First-principles data

hydrogen-terminated germanium (110) with one Ge-H bond per top-layer atom, etch step (*Ge)(*GeH)2Ge• + NF3(g) → (*Ge)(*GeH)2GeF + NF2(g) (the dangling bond taking F from NF3), 1.36 nm² supercell | transition-state theory on RPBE//r²SCAN+rVV10 (remark: r2SCAN+rVV10 missed its lab check on barriers; semilocal DFT tends to lower or remove radicals' barriers) | common logarithm of the rate in s⁻¹ per empty site for crossing the barrier from the gas at 1 Torr and 25 °C -1.3 | common logarithm of the rate in s⁻¹ per empty site for crossing the barrier from the gas at 1 Torr and 250 °C 0.6 | common logarithm of the rate in s⁻¹ per empty site for crossing the barrier from the gas at 1 Torr and 600 °C 1.8
diamond(100)-(2×1), with one F on each dimer atom, etch step H(g) → H (on its neighbour C), with the surface's C-C parted (the first reaction of H• near the C-C back bond of (*C)2(*CF)CF), 1.01 nm² cell | transition-state theory on r²SCAN+rVV10 (remark: this method missed its lab check on barriers; a higher saddle may lie on the way; another bond may react more easily; semilocal DFT tends to lower or remove radicals' barriers) | log10 of the pseudo-first-order rate constant in s⁻¹ per free site, from the gas at 1 Torr and 25 °C -20.1 | log10 of the pseudo-first-order rate constant in s⁻¹ per free site, from the gas at 1 Torr and 250 °C -9.4 | log10 of the pseudo-first-order rate constant in s⁻¹ per free site, from the gas at 1 Torr and 600 °C -3.8
2×1-reconstructed Ge(001), otherwise H-terminated, reaction Si3H8(g) → Si2H5* + SiH3* (dissociative adsorption; Si2H5 goes to the Ge atom and SiH3 to the Sn atom) at neighbouring atoms of two dimers in one row (bare Ge and bare Sn), surface cell area 2.56 nm² | transition-state theory on r²SCAN+rVV10 (remark: this method missed its lab check on barriers; a lower path may exist) | lg(r/s⁻¹) per free surface site, gas → TS, 1 Torr, 300 °C 0.6 | lg(r/s⁻¹) per free surface site, gas → TS, 1 Torr, 400 °C 0.5 | lg(r/s⁻¹) per free surface site, gas → TS, 1 Torr, 500 °C 0.4 | log10 k_ads→TS (k in s⁻¹) at 300 °C 7.9 | log10 k_ads→TS (k in s⁻¹) at 400 °C 8.4 | log10 k_ads→TS (k in s⁻¹) at 500 °C 8.9
otherwise clean A-face GaAs(111) in the 2×2 reconstruction, reaction PH3(g) + Cl* → PH2* + HCl(g) (exchange with a surface group; the molecule's H atom bonds to the surface group's Cl atom, and the rest of the molecule stays on the surface) at a surface Ga atom, neighbouring As site occupied by H, cell area 1.66 nm² | transition-state theory on ωB97M-V//r²SCAN+rVV10 (remark: not checked against measurements; the products lie above the transition state; the saddle may be that of another motion) | lg(r/s⁻¹) per free surface site, gas → TS, 1 Torr, 400 °C -4.6 | lg(r/s⁻¹) per free surface site, gas → TS, 1 Torr, 550 °C -3.1 | lg(r/s⁻¹) per free surface site, gas → TS, 1 Torr, 700 °C -2.0 | log10 k_ads→TS (k in s⁻¹) at 400 °C 1.0 | log10 k_ads→TS (k in s⁻¹) at 550 °C 3.2 | log10 k_ads→TS (k in s⁻¹) at 700 °C 4.8
Cl-terminated Si(100)-(2×1) (one Cl per dimer atom), etch step ClF3(g) → ClF (near the surface, with no covalent bond to it) + F (held as an anion, near the surface but with no covalent bond to it) + F (on the site's own Si), with the surface's Si-Si parted (the first reaction of ClF3 near the Si-Si dimer bond of (*Si)2(*SiCl)SiCl), 1.18 nm² supercell | transition-state theory on r²SCAN+rVV10 (remark: this method missed its lab check on barriers; a spin crossing wasn't calculated; another bond may react more easily; the path was followed in a higher electronic state) | common logarithm of the rate in s⁻¹ per empty site for crossing the barrier from the gas at 1 Torr and 25 °C 1.3 | common logarithm of the rate in s⁻¹ per empty site for crossing the barrier from the gas at 1 Torr and 250 °C 1.4 | common logarithm of the rate in s⁻¹ per empty site for crossing the barrier from the gas at 1 Torr and 600 °C 1.7 | log10 of the elementary-step rate constant in s⁻¹ from the adsorbed state at T = 25 °C 8.6 | log10 of the elementary-step rate constant in s⁻¹ from the adsorbed state at T = 250 °C 10.4 | log10 of the elementary-step rate constant in s⁻¹ from the adsorbed state at T = 600 °C 11.4
β-phase ZrF4(-111), ligand transfer F* + SnCl4 → Cl* + SnFCl3, which hands Cl to a top Zr atom (originally bonded to 6 F), surface unit cell of 1.80 nm² | transition-state theory on ωB97M-V//r²SCAN+rVV10 (remark: r2SCAN+rVV10 missed its lab check on barriers; a lower path may exist; the products lie above the transition state; the saddle may be that of another motion) | log10 of the pseudo-first-order rate constant in s⁻¹ per free site, from the gas at 1 Torr and 150 °C -1.6 | log10 of the pseudo-first-order rate constant in s⁻¹ per free site, from the gas at 1 Torr and 250 °C -1.3 | log10 of the pseudo-first-order rate constant in s⁻¹ per free site, from the gas at 1 Torr and 350 °C -1.0 | log10 k_ads→TS (s⁻¹) at 150 °C, adsorbed state as reactant 3.6 | log10 k_ads→TS (s⁻¹) at 250 °C, adsorbed state as reactant 5.1 | log10 k_ads→TS (s⁻¹) at 350 °C, adsorbed state as reactant 6.1
H-terminated Si0.5Ge0.5(100)-(2×1) with one H per dimer atom, etch step (*Ge)2(*SiH)Ge• + SF6(g) → (*Ge)2(*SiH)GeF + SF5(g) (the dangling bond taking F from SF6), 1.22 nm² supercell | transition-state theory on r²SCAN+rVV10 (remark: this method missed its lab check on barriers; one random arrangement of the alloy; semilocal DFT tends to lower or remove radicals' barriers) | common logarithm of the rate in s⁻¹ per empty site for crossing the barrier from the gas at 1 Torr and 25 °C 0.4 | common logarithm of the rate in s⁻¹ per empty site for crossing the barrier from the gas at 1 Torr and 250 °C 1.9 | common logarithm of the rate in s⁻¹ per empty site for crossing the barrier from the gas at 1 Torr and 600 °C 2.9 | log10 of the elementary-step rate constant in s⁻¹ from the adsorbed state at T = 25 °C 7.1 | log10 of the elementary-step rate constant in s⁻¹ from the adsorbed state at T = 250 °C 9.9 | log10 of the elementary-step rate constant in s⁻¹ from the adsorbed state at T = 600 °C 11.4
clean rutile GeO2(110) surface, etch step CH3F(g) → CH3 (on 1 O) + F (on 1 Ge) (CH3F breaking its C-F bond), 1.07 nm² supercell | transition-state theory on r²SCAN+rVV10 (remark: not checked against measurements; sensitive to the slab's thickness) | common logarithm of the rate in s⁻¹ per empty site for crossing the barrier from the gas at 1 Torr and 250 °C -4.3 | common logarithm of the rate in s⁻¹ per empty site for crossing the barrier from the gas at 1 Torr and 600 °C -1.5 | log10 of the elementary-step rate constant in s⁻¹ from the adsorbed state at T = 25 °C -12.0 | log10 of the elementary-step rate constant in s⁻¹ from the adsorbed state at T = 250 °C -1.4 | log10 of the elementary-step rate constant in s⁻¹ from the adsorbed state at T = 600 °C 4.3
NH2/NH-terminated β-Si3N4(0001) (6.0 NH2/nm², 6.0 NH/nm²), etch step (*N)TiF3 + HCl(g) → *NH + TiClF3(g) (HCl breaking the last Ti-N back bond; once the site has reacted with 2 HF; Ti in place of the reacting Si atom; the site also has a dative bond to *NH; the site also has a dative bond to *NH2), 1.50 nm² supercell | transition-state theory on RPBE//r²SCAN+rVV10 (remark: r2SCAN+rVV10 missed its lab check on barriers; a higher saddle may lie on the way; a lower path may exist; the reference surface relaxed to a lower form) | common logarithm of the rate in s⁻¹ per empty site for crossing the barrier from the gas at 1 Torr and 250 °C -28.7 | common logarithm of the rate in s⁻¹ per empty site for crossing the barrier from the gas at 1 Torr and 600 °C -16.1
clean InAs(001) with the β2(2×4) reconstruction, reaction Al(CH3)3(g) → Al(CH3)2* + CH3* (dissociative adsorption; Al(CH3)2 goes to the As atom and CH3 to the In atom) at a threefold atom at the trench's edge and the dimer atom that it bears (bare In and bare As), surface cell area 2.96 nm² | transition-state theory on RPBE//r²SCAN+rVV10 (remark: r2SCAN+rVV10 missed its lab check on barriers) | lg(r/s⁻¹) per free surface site, gas → TS, 1 Torr, 400 °C -1.2 | lg(r/s⁻¹) per free surface site, gas → TS, 1 Torr, 550 °C -0.9 | lg(r/s⁻¹) per free surface site, gas → TS, 1 Torr, 700 °C -0.7
α-cristobalite SiO2(101) with 4.9 NH2 per 100 Å², etch step (*O)3Si(OH) + H2O(g) → (*O)2Si(OH)2 + *OH (H2O breaking the Si-O back bond), 1.63 nm² supercell | transition-state theory on HSE06-D3(BJ)//r²SCAN+rVV10 with a ωB97M-V cluster correction (remark: r2SCAN+rVV10 missed its lab check on barriers; a higher saddle may lie on the way; the surface is metastable, as it has a lower form) | common logarithm of the rate in s⁻¹ per empty site for crossing the barrier from the gas at 1 Torr and 25 °C -19.9 | common logarithm of the rate in s⁻¹ per empty site for crossing the barrier from the gas at 1 Torr and 250 °C -10.6 | common logarithm of the rate in s⁻¹ per empty site for crossing the barrier from the gas at 1 Torr and 600 °C -5.5 | log10 of the elementary-step rate constant in s⁻¹ from the adsorbed state at T = 25 °C -16.6 | log10 of the elementary-step rate constant in s⁻¹ from the adsorbed state at T = 250 °C -4.0 | log10 of the elementary-step rate constant in s⁻¹ from the adsorbed state at T = 600 °C 2.7
hydroxylated monoclinic-phase HfO2 (-111), OH site density 2.3 per nm² terminal plus 2.3 per nm² bridging, reaction O-H* + InMe3 → O-InMe2* + CH4 (first ligand exchange), surface cell area 1.31 nm² | transition-state theory on ωB97M-V//r²SCAN+rVV10 (remark: r2SCAN+rVV10 missed its lab check on barriers) | lg(r/s⁻¹) per free surface site, gas → TS, 1 Torr, 300 °C 3.8 | lg(r/s⁻¹) per free surface site, gas → TS, 1 Torr, 400 °C 3.1 | log10 k_ads→TS (k in s⁻¹) at 100 °C 3.0 | log10 k_ads→TS (k in s⁻¹) at 200 °C 5.1 | log10 k_ads→TS (k in s⁻¹) at 300 °C 6.6 | log10 k_ads→TS (k in s⁻¹) at 400 °C 7.6